| crystal | system | method | remark | Fermi level, counted upwards from the conduction band minimum, at which the ion takes two electrons and parts into a neutral O vacancy and a distant ion (charge +1) [eV] |
|---|---|---|---|---|
| single F-for-O substitution in an amorphous oxide with cation composition In:Ga:Zn = 1:4:1 | oxygen position formerly bound to gallium (1.91 Å), zinc (1.92 Å) and indium (2.44 Å) | HISS | a learned potential made the glass; not checked against measurements; one site in one model | 0.20 |
| fluorine substituting for oxygen in amorphous InGaZnO4 generated with a cooling rate of 270 K/ps | on the oxygen site formerly bound to gallium at 1.90 Å, zinc at 1.98 and 2.05 Å and indium at 2.19 Å | HISS | a learned potential made the glass; not checked against measurements; one site in one model | 0.44 |